Simulation summary

formula	space group	system	method	remark	result
cubic BN	F-43m	interstitial C atom, q = -1, S = 1/2, n_def = 1 × 10²⁰ cm⁻³, no scattering by free electrons or holes	r²SCAN + T-matrix and Boltzmann transport	this method missed its lab check on dopants that give free carriers; the defect's scattering is probably a little low; leaves out scattering by the defect's spin or reorientation	mean phonon-defect scattering rate (3 THz) 0.32 ns⁻¹; mean phonon-defect scattering rate (4 THz) 1.2 ns⁻¹; mean phonon-defect scattering rate (6 THz) 10 ns⁻¹; mean phonon-defect scattering rate (8 THz) 170 ns⁻¹; mean phonon-defect scattering rate (12 THz) 130 ns⁻¹; mean phonon-defect scattering rate (16 THz) 130 ns⁻¹
wurtzite BeO	-	interstitial B atom, defects of charge +3 at 1 × 10²⁰ cm⁻³, no scattering by free electrons or holes	r²SCAN + T-matrix and Boltzmann transport	this method missed its lab check on dopants that give free carriers; the defect's scattering is probably a little low	mean phonon-defect scattering rate (3 THz) 1.2 ns⁻¹; mean phonon-defect scattering rate (4 THz) 14 ns⁻¹; mean phonon-defect scattering rate (6 THz) 59 ns⁻¹; mean phonon-defect scattering rate (8 THz) 78 ns⁻¹; mean phonon-defect scattering rate (12 THz) 180 ns⁻¹; mean phonon-defect scattering rate (16 THz) 240 ns⁻¹
α-Ga2O3	R-3c	As dopant on an O site, q = +5, As relaxed off-site to a vacancy–interstitial-like geometry, no electron–phonon scattering, defect density 1e20 cm⁻³	PBEsol (partly with r²SCAN force constants) + T-matrix and Boltzmann transport	the same calculation in r2SCAN missed its lab check on dopants that give free carriers; the defect's scattering is probably a little low	mean phonon-defect scattering rate (1.5 THz) 210 ns⁻¹; mean phonon-defect scattering rate (2 THz) 220 ns⁻¹; mean phonon-defect scattering rate (3 THz) 330 ns⁻¹; mean phonon-defect scattering rate (4 THz) 220 ns⁻¹; mean phonon-defect scattering rate (6 THz) 250 ns⁻¹; mean phonon-defect scattering rate (8 THz) 260 ns⁻¹
rhombohedral ZnInGaO4	R3m	Mn dopant on an In site, modeled as ordered, net defect charge +1 e, 2S = 3, defects at 1 × 10²⁶ m⁻³, scattering by free carriers omitted	HSE06 (partly with r²SCAN force constants) + T-matrix and Boltzmann transport	the same calculation in r2SCAN missed its lab check on dopants that give free carriers; the defect's scattering is probably a little low; leaves out scattering by the defect's spin or reorientation; the change in the bonds probably reaches beyond the atoms calculated; the real, disordered material conducts heat much less well	mean phonon-defect scattering rate (0.5 THz) 0.012 ns⁻¹; mean phonon-defect scattering rate (1 THz) 0.19 ns⁻¹; mean phonon-defect scattering rate (1.5 THz) 1.0 ns⁻¹; mean phonon-defect scattering rate (2 THz) 3.0 ns⁻¹; mean phonon-defect scattering rate (3 THz) 48 ns⁻¹; mean phonon-defect scattering rate (4 THz) 56 ns⁻¹
ZnO	-	Pd dopant on a Zn site, charge state +1, 3 unpaired electrons, free-carrier scattering neglected, defect concentration 1 × 10²⁰ cm⁻³	r²SCAN + T-matrix and Boltzmann transport	this method missed its lab check on dopants that give free carriers; the defect's scattering is probably a little low; leaves out scattering by the defect's spin or reorientation; the longest shear waves are probably too slow	mean phonon-defect scattering rate (0.5 THz) 0.043 ns⁻¹; mean phonon-defect scattering rate (1 THz) 0.78 ns⁻¹